Computed values

HSE run on Nb3Si2 in P4/mbm, Fe substituting for Nb (4-fold site), 8.33% Fe finished: DOS within ~0.4 eV of EF = 0.364 states/eV per atom, spin polarization around the Fermi energy = -16.63 %, net magnetic moment of the simulation cell (spin only) = 3.143 μ_B, largest local magnetic moment (spin contribution) = 3.317 μ_B
GGA-PBEsol run on Fe2Pt2Ni3 intermetallic in C2/m, (100) face, t_film = 4.1 Å finished: DOS within ~0.2 eV of EF = 1.276 states/eV per atom, spin polarization around the Fermi energy = -66.99 %, largest local magnetic moment (spin contribution) = 2.991 μ_B
HSE run on NbSiSb(100) surface in P4/nmm, t_film = 5.4 Å (remark: doubtful: it includes the strain energy of another functional's geometry) finished: E_surf = 1.89 J m⁻²
mBEEF run on Na2ZrSe3 (sodium zirconium selenide) in C2/m, (010) face, t_film = 12.0 Å (remark: doubtful: it includes the strain energy of another functional's geometry) finished: E_surf = 0.67 J m⁻²
PET-OMat-S (machine-learned potential) run on Co7Ge2Si2 in P-6m2, V_{Co}× (next to 5 Co, 3 Ge and 3 Si), 33-atom cell, μi = μi(pure element) finished: formation enthalpy = 0.99 eV
HSE run on Sc5Ir3 intermetallic in P6_3/mcm, V_{Sc}× (8-fold site), 32-atom simulation cell, Ir-rich chemical potentials (remark: doubtful: it includes the strain energy of another functional's geometry) finished: formation enthalpy = 0.49 eV
HSEsol run on Ti4CN3 in P2/c finished: computed band-gap energy = 0.00 eV
PET-OMat-S (machine-learned potential) run on Sc2NiIn2Sn4 intermetallic in Cmmm (remark: without LO-TO splitting) finished: highest Γ-point phonon frequency = 205 1/cm
r²SCAN run on Hf2CoAu intermetallic in P2_1/m, (010) face, t_film = 8.3 Å finished: average distance from each atom to its closest neighbor = 2.544 angstrom, film thickness (nucleus to nucleus) = 6.394 angstrom, shortest nearest-neighbor distance = 2.465 angstrom
HSE run on Sr3Al2O6 (strontium aluminum oxide) in I4/mmm, P_{O} (next to 2 Al), 1 of 24 replaced finished: substitution energy = 7.68 eV
DFT-LDA run on Ti3TlC (titanium thallium carbide) in Pm-3m finished: DOS within ~0.4 eV of EF = 0.749 states/eV per atom
rVV10 run on Bi3InS6 (bismuth indium sulfide) in Cm, Si_{Bi} (site 3 of 3), 1 of 9 replaced finished: substitution energy = 0.84 eV
GGA-PBEsol run on Ca3Ga2P4 (calcium gallium phosphide) in C2/c finished: electron band mass = 0.38 m_0
GGA-PBEsol run on TlNbOF4 in C2 finished: unit-cell edge length a = 12.07 angstrom, unit-cell parameter b = 3.975 angstrom, lattice parameter c = 7.770 angstrom, mass per unit volume = 4.525 g/cm³, average distance from each atom to its closest neighbor = 2.003 angstrom, ∠(a, c) of the conventional cell = 130.0 deg
DFT-LDA run on MgCuAs in P3m1, (11-20) surface, 8.2 Å film (remark: doubtful: it includes the strain energy of another functional's geometry) finished: E_surf = 0.68 J m⁻²
PET-MAD-S 1.6 (machine-learned potential) run on KRhSe2 (potassium rhodium selenide) in R-3m finished: mean atomic volume = 22.8 Å³ per atom